Simulation summary

We ran optB88-vdW on CoPdSi$_4$ (R-3m, #166) (remark: doubtful: it includes the strain energy of another functional's geometry) and found that its formation energy is -0.24 eV per atom.

We ran SevenNet-l3i5 (machine-learned potential) on Al$_2$B$_3$N$_4$As (Imm2, #44) (remark: doubtful: it includes the strain energy of another functional's geometry) and found that its formation energy is -0.64 eV per atom.

When MgZnC (P4$_2$22, #93) is calculated with DFT (LDA) (remark: doubtful: it includes the strain energy of another functional's geometry), the formation energy is 0.43 eV per atom.

When Ti$_3$PtO (Pm-3m, #221) is calculated with optB88-vdW (remark: doubtful: it includes the strain energy of another functional's geometry), the formation energy is -1.67 eV per atom.

When CH$_6$F$_6$N$_3$Sb (R-3m, #166) is calculated with rVV10, the formation energy is -1.26 eV per atom.

We ran PET-MAD-S 1.6 (machine-learned potential) on V2Nb2C3 (C2/m) and found that its formation energy is -0.64 eV per atom.

When ordered Hg$_{0.4}$Zn$_{0.6}$Se$_{0.8}$Te$_{0.2}$ (Imm2, #44) is calculated with DFT (PBEsol), the formation energy is -0.42 eV per atom.

We ran DFT (PBEsol) on Ag$_2$CdCl$_4$ (C2/m, #12) and found that its formation energy is -0.72 eV per atom.

When Cu2Sn2PBi3 (C2) is calculated with PET-MAD-S 1.6 (machine-learned potential), the formation energy is 0.13 eV per atom.

When Ru$_4$AgGa$_5$ (P4/mmm, #123) is calculated with SG4, the formation energy is -0.27 eV per atom.

When ordered YGa$_{0.5}$Al$_{0.5}$ (P4/mmm, #123) is calculated with DFT (PBEsol), the formation energy is -0.53 eV per atom.

We ran rev-vdW-DF2 on ZrMo2S8 (C2/m) and found that its formation energy is -0.64 eV per atom.

When Sn2S3Se (P-1) is calculated with PET-OMat-S+D3(BJ) (machine-learned potential), the formation energy is -0.50 eV per atom.

We ran DFT (PBEsol) on ordered Ba$_{0.75}$Sr$_{0.25}$TaIr (I4mm, #107) and found that its formation energy is -0.25 eV per atom.

When CdSb$_4$Te$_7$ (P-3m1, #164) is calculated with rev-vdW-DF2, the formation energy is -0.16 eV per atom.

We ran DFT (PBEsol) on RuRh$_2$Al$_3$ (P4/mmm, #123) and found that its formation energy is -0.97 eV per atom.

When Zr$_2$CoPtCu$_2$In$_2$ (P-4m2, #115) is calculated with MACE-MPA-0 (machine-learned potential), the formation energy is -0.39 eV per atom.

When TaRuCu$_4$ (F-43m, #216) is calculated with SCAN+rVV10, the formation energy is -0.03 eV per atom.

When Fe$_2$Co$_7$Ni$_3$ (Cm, #8) is calculated with hybrid DFT (HSE06) (remark: doubtful: it includes the strain energy of another functional's geometry), the formation energy is -0.04 eV per atom.

When Au$_2$CuIn$_4$ (R-3m, #166) is calculated with BEEF-vdW, the formation energy is -0.11 eV per atom.

When Ca$_2$Ir$_4$ZnGe$_3$ (P-4m2, #115) is calculated with hybrid DFT (HSE06), the formation energy is -0.68 eV per atom.

When YIn$_4$ (P2$_1$/m, #11) is calculated with DFT (r2SCAN), the formation energy is -0.38 eV per atom.

We ran hybrid DFT (HSE06) on Mg$_7$Bi$_2$ (P-31m, #162) (remark: doubtful: it includes the strain energy of another functional's geometry) and found that its formation energy is -0.04 eV per atom.

We ran DFT (PBEsol) on VCd$_3$ (Pm-3m, #221) and found that its formation energy is 0.25 eV per atom.

When AsGaCl$_6$ (R-3, #148) is calculated with SevenNet-0 (machine-learned potential), the formation energy is -0.79 eV per atom.

When C$_{26}$H$_{20}$N$_2$O$_4$S$_4$ (C2/c, #15) is calculated with SCAN+rVV10 (remark: doubtful: the cell isn't fully relaxed), the formation energy is -0.17 eV per atom.

We ran hybrid DFT (HSE06) on YNbO$_4$ (I4$_1$/amd, #141) (remark: doubtful: it includes the strain energy of another functional's geometry) and found that its formation energy is -3.27 eV per atom.

When Cs2MgZnAg2S4 (C222) is calculated with DFT (PBEsol), the formation energy is -0.91 eV per atom.

When Sc$_3$Ag$_3$VSe$_8$ (R-3m, #166) is calculated with DFT (r2SCAN), the formation energy is -1.13 eV per atom.

We ran TM on ZrB$_{12}$ (Fm-3m, #225) and found that its formation energy is -0.24 eV per atom.

When Hg$_3$Be$_4$S$_3$Te$_4$ (R3m, #160) is calculated with DFT (r2SCAN), the formation energy is -0.35 eV per atom.

When C$_{18}$H$_{19}$I$_2$FeN$_6$O$_3$S$_2$ (Cc, #9) is calculated with rVV10 (remark: doubtful: the run may have ended in a false, metastable or unconverged electronic or spin state), the formation energy is -0.18 eV per atom.